At the r2SCAN+rVV10 level, the etch step (*Si)3Si(OH) + H2O(g) → (*Si)2Si(OH)2 + *SiH (H2O breaking the Si-Si back bond) on (111) surface of silicon with every outermost atom terminated by a single hydrogen atom (cell area 1.15 nm²) (remark: this method missed its lab check on barriers) shows an activation barrier relative to the adsorbed reactants of 1.95 eV, a transition-state energy relative to the separated reactants of 1.49 eV and an activation energy of the reverse reaction of 1.69 eV.

At the ωB97M-V//r2SCAN+rVV10 with a CCSD(T) cluster correction level, the etch step (*O)SiF3 + HF(g) → *OH + SiF4(g) (HF breaking the last Si-O back bond; once the site has reacted with 2 HF) on hydroxylated α-cristobalite SiO$_2$(101) with 4.9 single silanols per nm² (1.63 nm² supercell) (remark: r2SCAN+rVV10 missed its lab check on barriers) shows an activation barrier relative to the adsorbed state of 1.44 eV, a transition-state energy relative to the separated reactants of 0.84 eV and a transition-state energy relative to the adsorbed products of 1.17 eV.

According to RPBE//r2SCAN+rVV10, the reaction aniline → NHPh* + H* (by N-H scission) on bare platinum(111) (surface cell area 1.07 nm²) (remark: r2SCAN+rVV10 missed its lab check on barriers; its electronic state is in doubt) has an activation energy from the adsorbed state of 1.26 eV and a transition-state energy relative to the separated reactants of 1.07 eV.

At the rev-vdW-DF2//r2SCAN+rVV10 level, the reaction GeH4(g) → GeH3* + H* (dissociative adsorption) at neighbouring atoms of two dimers in one row (bare Ge and bare Ge) on bare Ge(001)-2×1 surface (2.56 nm² supercell) (remark: r2SCAN+rVV10 missed its lab check on barriers) shows an activation barrier relative to the adsorbed state of 0.60 eV, a transition-state energy relative to the separated reactants of 0.29 eV, a reverse reaction barrier of 1.41 eV and an effective energy barrier (largest climb from any state to any later state on the path) of 0.60 eV.

At the PBE0-D3(BJ) on r2SCAN+rVV10 geometries level, the reaction Si-H + H2 → Si-H + H2 of one molecule with one Si-H bond in hydrogenated amorphous silicon (a-Si:H) containing 10% hydrogen (H$_{12}$Si$_{108}$ supercell) (at one 1.49 Å bond picked as typical, with the attacked Si bonded to 1 H and 3 Si, and the leaving H to 1 Si) (remark: barely checked against measurements; a learned potential made the glass; other bonds change too; probably about 0.2 eV too low, to judge by coupled cluster on molecules) shows an activation energy relative to the molecule's lowest-energy state next to the bond of 2.39 eV.

At the RPBE//r2SCAN+rVV10 level, the reaction OH* → O* + H* (ligand's decomposition on a metal; following H2O → OH* + H) on adsorbate-free Mo(110) (1.12 nm² supercell) shows an activation energy E$_a$ of 0.65 eV and a reverse reaction barrier of 1.68 eV.

According to rev-vdW-DF2//r2SCAN+rVV10, the reaction Mo(PhEt)2 → Mo(PhEt)* + PhEt (Mo(PhEt)2 = bis(ethylbenzene)molybdenum) at a full inhibitor layer of acetylacetone (enol) (bound by Hacac + NH2* → C5H7O2* + NH3; 3.4 per nm²), less one molecule per cell, on NH$_2$/NH-terminated amorphous Si$_3$N$_4$ (4.3 NH$_2$/nm², 4.3 NH/nm²) (surface cell area 1.16 nm²) (remark: not checked against measurements; crowded by its periodic images; from a constrained structure, not a true saddle; its edge-sharing tetrahedra may be unusually reactive; one patch of a glass that a learned potential made; the slab has a lower form; the true top may be higher) has an activation energy from the adsorbed state of 3.49 eV.

According to rev-vdW-DF2//r2SCAN+rVV10, the reaction MoO2Cl* → MoO2* + Cl* (further dissociation; following MoO2Cl2 → MoO2Cl* + Cl*; the grafted Mo is bonded to three Cu of the surface) on adsorbate-free Cu(111) (0.88 nm² supercell) (remark: not checked against measurements) has an activation energy E$_a$ of 1.16 eV and a reverse reaction barrier of 0.29 eV.

According to rev-vdW-DF2//r2SCAN+rVV10, the etch step (*Si)2(*SiH)GeH + HF(g) → (*Si)2GeHF + *SiH2 (HF breaking the Ge-Si dimer bond) on Si0.5Ge0.5(100)-(2×1), with one H on each dimer atom (at a site where one Ge atom starts bonded to H at 1.54, Si at 2.40, Si at 2.41, Si at 2.44 Å, 1.22 nm² cell) (remark: r2SCAN+rVV10 missed its lab check on barriers; one random arrangement of the alloy) has an activation barrier relative to the adsorbed state of 1.39 eV, a transition-state energy relative to the separated reactants of 1.26 eV, an E$_a$,rev of 1.62 eV and an overall activation barrier (maximum energy increase from any state to a subsequent one) of 1.39 eV.

According to r2SCAN+rVV10, the reaction C3H9OSi* + H* → C3H10OSi at a full inhibitor layer of chlorotrimethylsilane (bound by SiMe3Cl + H* → SiC3H9* + HCl; 2.5 per nm²) on amorphous HfO2 with 6.7 OH per nm² (1.19 nm² cell) (remark: this method missed its lab check on layers' densities and losses; one patch of a glass that a learned potential made) has a reaction barrier of 0.80 eV, a reaction energy before product desorption of 0.79 eV, a reaction energy including product desorption of 2.28 eV and a ΔE$_{des}$ (gaseous product) of 1.49 eV.

According to rev-vdW-DF2//r2SCAN+rVV10, the reaction Ru(PhEt)(Et-chd) → Ru(PhEt)* + Et-chd* (Ru(PhEt)(Et-chd) = (1-ethyl-1,4-cyclohexadiene)(ethylbenzene)ruthenium) at a full inhibitor layer of pyridine (bound by pyridine → C5H4N* + ½ H2; 4.5 per nm²) on bare (100) face of TiN (surface cell area 1.78 nm²) (remark: not checked against measurements; a structure isn't fully relaxed; a surface atom is drawn up, over an unknown barrier; from a constrained structure, not a true saddle; its electronic state is in doubt) has an activation energy from the adsorbed state of 7.16 eV.

At the optB88-vdW//r2SCAN+rVV10 level, the reaction Ru(CO)3(dmbd·H)* + H2 → RuH(CO)3* + dmbd·H2 on amorphous Ta2O5 with 4.7 OH per nm², carrying the product of O-H* + Ru(dmbd)(CO)3 → O-Ru(CO)3(dmbd·H)* (surface cell area 1.27 nm²) (remark: not checked against measurements; a higher saddle may lie on the way; one patch of a glass that a learned potential made; the precursor's own reaction is doubtful; the slab has a lower form) shows an activation energy from the adsorbed state of 0.81 eV and a transition-state energy relative to the separated reactants of 0.66 eV.

According to HSE06-D3(BJ)//r2SCAN+rVV10, the reaction OctPO3H2 → C8H18O3P* + H* (by O-H scission; OctPO3H2 = octylphosphonic acid) on a-Al$_2$O$_3$ with a surface OH coverage of 7.2 per nm² (surface cell area 2.22 nm²) (remark: r2SCAN+rVV10 missed its lab check on barriers; includes a surface proton's move; one patch of a glass that a learned potential made; other bonds change too; the slab has a lower form) has an activation energy from the adsorbed state of 0.71 eV.

At the ωB97M-V//r2SCAN+rVV10 level, the reaction NH3(g) → NH2* + H* (dissociative adsorption; NH2 goes to the Ga atom and H to the N atom) at two bonded surface atoms (bare Ga and bare N) on clean GaN(10-10) surface under −3.0% in-plane strain (1.24 nm² supercell) (remark: r2SCAN+rVV10 missed its lab check on barriers) shows an activation barrier relative to the adsorbed state of 1.00 eV, a transition-state energy relative to the separated reactants of -0.72 eV and a reverse reaction barrier of 1.86 eV.

At the rev-vdW-DF2//r2SCAN+rVV10 level, the reaction IMe → C5H7N2* + H* (by C-H scission; IMe = 1,3-dimethylimidazol-2-ylidene) on bare ruthenium(0001) (surface cell area 1.01 nm²) (remark: r2SCAN+rVV10 missed its lab check on barriers) shows an activation energy from the adsorbed state of 0.68 eV and a transition-state energy relative to the separated reactants of -2.08 eV.

According to r2SCAN+rVV10, the etch step *Rh + *O → RhO(g) (the Rh is an adatom, and takes O from the terrace) on Rh(111) with 1.0×10¹⁴ O/cm² on its terrace (0.99 nm² supercell) (remark: not checked against measurements; its electronic state is in doubt; r2SCAN+rVV10's magnetism here may be an artefact) has an energy barrier of 0.34 eV and a transition-state energy relative to the adsorbed products of 0.15 eV.